Formula  Symmetry  Case  Functional  Remark  Change in the relaxed work of separation per Ru atom (its segregation energy from the crystal to the new surface, negative if it embrittles) [eV]  Relative change in the relaxed work of separation (from the pure crystal's) [%]  Relaxed work of separation (both faces together) [J/m²]
TaN  P-6m2  cleavage through a sheet of Ru on Ta sites in the (10-10) plane, WC-type structure, 2.95 Ru per nm² or 1 per 4 primitive cells of the plane, neutral cell, cut between atomic planes 1.70 Å apart, with N outermost on one side and Ta on the other  RPBE on rescaled r²SCAN geometries  not checked against measurements; may be of another magnetic state; the clean faces are a reconstruction, which may need heat to form  -0.54  -8.7  2.66